DFT-PBEsol gives cubic Li2PtIn(331) (space group F-43m, no. 216) a surface energy of 0.99 J/m2.
DFT (r2SCAN) gives tetragonal Sc2RhAl(103) (space group P4/mmm, no. 123) a surface energy of 1.50 J/m2.
DFT-PBEsol gives the (211) surface of LiRuIn2 (space group Fm-3m) a surface energy of 1.29 J/m2.
DFT (r2SCAN) gives orthorhombic LiInSnO4(110) (space group Imma, no. 74) (remark: may be polar) a surface energy of 1.23 J/m2.
DFT (r2SCAN) predicts that tetragonal Fe8Co(310) (space group I4/mmm, no. 139) has a surface energy of 2.61 J/m2.
r2SCAN+rVV10 predicts that a (010)-oriented surface of orthorhombic BaHfS3 (barium hafnium sulfide) (space group Pnma, no. 62) (remark: may be polar) has a surface energy of 0.78 J/m2.
DFT (r2SCAN) predicts that orthorhombic zinc tin nitride(010) (space group Pna21, no. 33) has a surface energy of 1.63 J/m2.
r2SCAN+rVV10 predicts that monoclinic Sc2GeO5(100) (space group C2/c, no. 15) has a surface energy of 1.26 J/m2.